DFT results

crystal, space group, system, theory, remark, surface energy [J/m²]
Cu4SnP10 (10-11) surface, "R3m, rhombohedral", -, r2SCAN, may be polar, 0.79
TiCrC2, R-3m, (10-14) surface, r2SCAN, -, 1.52
lead(IV) sulfide (11-21) surface, "P-3m1, trigonal", -, r2SCAN+rVV10, -, 0.31
Ti3MoRh (1 0 3) surface, "I4mm, tetragonal", -, r2SCAN, -, 2.33